First-principles data

Compound; Symmetry; Theory; Calculated band gap [eV]; experimental value
zinc-blende SiGe; F-43m; revPBE; 0.77; Si0.5Ge0.5 (alloy, amorphous): optical gap = 1.45 eV (film, hydrogenated a-Si,Ge:H, about 50 at.% Ge, glow discharge, Tauc plot)